- VNbO5 (Pnma, #62), wavelength: 350: HSE06 with independent particles, at long wavelengths long-wavelength refractive index (HSE06-IPA) 2.05, static-limit birefringence Δn(0) at the HSE06 independent-particle level 0.024
- CdGa4P4S (R3m), wavelength: 589: HSE06 with independent particles, at long wavelengths long-wavelength refractive index (HSE06-IPA) 2.77, static-limit birefringence Δn(0) at the HSE06 independent-particle level 0.006